Calculated properties

## cubic yttrium oxide, vacant O site paired with N incorporated on the O sublattice, charge 0, spin 1/2, about C1 symmetry, nucleus: Y with 5 O at 2.22 to 2.30 Å, with the most spin
PBEsol on HSE06 geometries results
remark: hardly checked against measurements for such a metal; the orbital term is left out, and may be large; the isotropic part lacks core polarization
A_iso(⁸⁹Y): -72.8 MHz
⁸⁹Y dipolar hyperfine coupling constant T (A∥ = A_iso + 2T): -6.21 MHz